We ran HSE06 on Be on Si's site next to Ti on Si's site in 4H-SiC (space group P63mc) (on the hexagonal site of Si and the quasi-cubic site of Si, net spin 1 μB at charge -1 and 0 μB at charge -2) (remark: such values missed their lab check) and found that its emission width at 0 K (electron capture at charge -1) is 0.53 eV. We ran r2SCAN on interstitial N next to interstitial O in diamond cubic Si (space group Fd-3m) (net spin 1 μB at charge 0 and 0 μB at charge -1) (remark: one charge is never the lowest (negative U); such values missed their lab check) and found that its emission width at 0 K (hole capture at charge -1) is 0.13 eV.